ωB97M-V//ωB97X-D3(BJ) gives electron-impact cracking of InH(OH)2 gas to InH(OH)⁺ + OH + 2e⁻ (remark: not checked against measurements) a thermochemical threshold energy at 0 K of 10.83 eV. DFT-PBEsol predicts that Al-doped, O-deficient tetragonal HfO2 (P42/nmc) with Al on 6.25% of cation sites and compensating vacancies on 1.56% of O sites (in-plane lattice fixed to the polar phase's (111) plane at +2% biaxial strain, most stable orientation of this phase, one Hf30Al2O63 special quasirandom structure) (remark: not checked against measurements; the tetragonal cell is distorted, and is tetragonal only on average) has a calculated band gap (counting any defect levels) of 4.20 eV.